DFT results

According to ωB97M(2)//PBE0-D3(BJ), the gas-phase reaction B(NH2)2(NMe2) → B(NH2)(NMe2) + NH2 (remark: not checked against measurements) has a bond-breaking enthalpy at 298 K of 518.5 kJ mol⁻¹.
According to PBE0-D3(BJ), the gas-phase reaction Y(OEt)3 → Y(OEt)2 + OEt (remark: not checked against measurements) has a bond-breaking enthalpy at 298 K of 430.7 kJ mol⁻¹ and a reaction entropy at 298 K and 1 bar of 159 J/(mol K).
According to ωB97M-V//PBE0-D3(BJ), the gas-phase reaction Si(OMe)3(OtBu) → Si(OMe)2(OtBu) + OMe (remark: not checked against measurements) has a bond-breaking enthalpy at 298 K of 522.4 kJ mol⁻¹, a ΔrG (298 K, 1 bar) of 467 kJ mol⁻¹, a ΔrG (500 K, 1 bar) of 428 kJ mol⁻¹ and a ΔrG (700 K, 1 bar) of 389 kJ mol⁻¹.
According to ωB97M(2)//PBE0-D3(BJ), the gas-phase reaction Bi(OMe)3 → Bi(OMe)2 + OMe (remark: not checked against measurements) has a bond-breaking enthalpy at 298 K of 277.1 kJ mol⁻¹.
According to ωB97M(2)//PBE0-D3(BJ), the gas-phase reaction InMe(OMe)2 → In(OMe)2 + Me (remark: not checked against measurements) has a bond-breaking enthalpy at 298 K of 263.4 kJ mol⁻¹.
At the ωB97M(2)//PBE0-D3(BJ) level, the gas-phase reaction WBr6 → WBr5 + Br (remark: spin-orbit coupling is treated only roughly) shows a bond-breaking enthalpy at 298 K of 131.9 kJ mol⁻¹.
According to ωB97M(2)//PBE0-D3(BJ), the gas-phase reaction Y(iBu)3 → Y(iBu)2 + iBu (remark: not checked against measurements) has a bond-breaking enthalpy at 298 K of 291.9 kJ mol⁻¹.
According to ωB97M-V//PBE0-D3(BJ), the gas-phase reaction Rh(EtCp)(C2H4)2 → Rh(EtCp)(C2H4) + C2H4 (remark: not checked against measurements) has a bond-breaking enthalpy at 298 K of 157.3 kJ mol⁻¹, a ΔrG (298 K, 1 bar) of 106 kJ mol⁻¹, a ΔrG (500 K, 1 bar) of 71 kJ mol⁻¹ and a ΔrG (700 K, 1 bar) of 37 kJ mol⁻¹.
At the ωB97M(2)//PBE0-D3(BJ) level, the gas-phase reaction AlMe2(OSiMe3) → AlMe2 + OSiMe3 (remark: not checked against measurements) shows a bond-breaking enthalpy at 298 K of 573.9 kJ mol⁻¹.
At the PBE0-D3(BJ) level, the gas-phase reaction InCpCl2 → InCl2 + Cp (remark: not checked against measurements) shows a bond-breaking enthalpy at 298 K of 210.0 kJ mol⁻¹ and a reaction entropy at 298 K and 1 bar of 187 J/(mol K).
According to ωB97M(2)//PBE0-D3(BJ), the gas-phase reaction Ru(CO)4(PH3) → Ru(CO)3(PH3) + CO (remark: this method missed its lab check) has a bond-breaking enthalpy at 298 K of 139.1 kJ mol⁻¹.
At the ωB97M(2)//PBE0-D3(BJ) level, the gas-phase reaction HfCl2(OH)2 → HfCl(OH)2 + Cl (remark: not checked against measurements) shows a bond-breaking enthalpy at 298 K of 509.1 kJ mol⁻¹.
At the ωB97M-V//PBE0-D3(BJ) level, the gas-phase reaction LaCp3 → LaCp2 + Cp (remark: not checked against measurements) shows a bond-breaking enthalpy at 298 K of 432.7 kJ mol⁻¹, a ΔrG (298 K, 1 bar) of 373 kJ mol⁻¹, a ΔrG (500 K, 1 bar) of 331 kJ mol⁻¹ and a ΔrG (700 K, 1 bar) of 290 kJ mol⁻¹.
At the PBE0-D3(BJ) level, the gas-phase reaction ZnCl2(PMe3) → ZnCl2 + PMe3 (remark: not checked against measurements) shows a bond-breaking enthalpy at 298 K of 104.9 kJ mol⁻¹ and a reaction entropy at 298 K and 1 bar of 121 J/(mol K).
At the ωB97M-V//PBE0-D3(BJ) level, the gas-phase reaction TiEt4 → TiEt3 + Et shows a bond-breaking enthalpy at 298 K of 244.9 kJ mol⁻¹, a ΔrG (298 K, 1 bar) of 191 kJ mol⁻¹, a ΔrG (500 K, 1 bar) of 153 kJ mol⁻¹ and a ΔrG (700 K, 1 bar) of 116 kJ mol⁻¹.
At the ωB97M-V//PBE0-D3(BJ) level, the gas-phase reaction LaPh3 → LaPh2 + Ph (remark: not checked against measurements) shows a bond-breaking enthalpy at 298 K of 334.4 kJ mol⁻¹, a ΔrG (298 K, 1 bar) of 285 kJ mol⁻¹, a ΔrG (500 K, 1 bar) of 248 kJ mol⁻¹ and a ΔrG (700 K, 1 bar) of 212 kJ mol⁻¹.
According to ωB97M(2)//PBE0-D3(BJ), the gas-phase reaction Ge(OEt)4 → Ge(OEt)3 + OEt (remark: not checked against measurements) has a bond-breaking enthalpy at 298 K of 390.8 kJ mol⁻¹.
At the r²SCAN-D4//PBE0-D3(BJ) level, the gas-phase reaction BMe2(NH2) → BMe2 + NH2 (remark: not checked against measurements) shows a bond-breaking enthalpy at 298 K of 538.1 kJ mol⁻¹.
According to CCSD(T)//PBE0-D3(BJ), the gas-phase reaction SiEtF3 → SiF3 + Et has a bond-breaking enthalpy at 298 K of 408.9 kJ mol⁻¹.
According to ωB97M-V//PBE0-D3(BJ), the gas-phase reaction HfEt2 → HfEt + Et (remark: not checked against measurements) has a bond-breaking enthalpy at 298 K of 272.2 kJ mol⁻¹, a ΔrG (298 K, 1 bar) of 221 kJ mol⁻¹, a ΔrG (500 K, 1 bar) of 185 kJ mol⁻¹ and a ΔrG (700 K, 1 bar) of 149 kJ mol⁻¹.
At the PBE0-D3(BJ) level, the gas-phase reaction HfH(OMe)3 → HfH(OMe)2 + OMe (remark: not checked against measurements) shows a bond-breaking enthalpy at 298 K of 496.1 kJ mol⁻¹ and a reaction entropy at 298 K and 1 bar of 175 J/(mol K).
At the ωB97M-V//PBE0-D3(BJ) level, the gas-phase reaction Sn(NEt2)4 → Sn(NEt2)3 + NEt2 (remark: not checked against measurements) shows a bond-breaking enthalpy at 298 K of 248.2 kJ mol⁻¹, a ΔrG (298 K, 1 bar) of 178 kJ mol⁻¹, a ΔrG (500 K, 1 bar) of 132 kJ mol⁻¹ and a ΔrG (700 K, 1 bar) of 87 kJ mol⁻¹.
According to ωB97M(2)//PBE0-D3(BJ), the gas-phase reaction SMe → S + Me (remark: not checked against measurements) has a bond-breaking enthalpy at 298 K of 306.0 kJ mol⁻¹.
According to ωB97M(2)//PBE0-D3(BJ), the gas-phase reaction Si(NMe2)3(StBu) → Si(NMe2)3 + StBu (remark: not checked against measurements) has a bond-breaking enthalpy at 298 K of 382.8 kJ mol⁻¹.